DFT results

In3GaN4 (space group R3m) / PET-MAD-S 1.6+D3(BJ) (machine-learned potential) / V/N: 14.4 Å3/atom
B1 NaI, neutral H at an interstitial site, supercell size: 32 atoms / DFT (PBEsol) (remark: doubtful) / maximum local spin moment: 0.596 Bohr magnetons
Hf4N3 (space group R3m), (11-20)-oriented surface, 4.8 Å thick film / r2SCAN meta-GGA (remark: doubtful: it includes the strain energy of another functional's geometry) / surface energy per unit area: 2.56 J/m^2
PtBaSi (space group P213), (001)-oriented surface, 9.9 Å thick film / DFT (PBEsol) / electron work function: 3.07 eV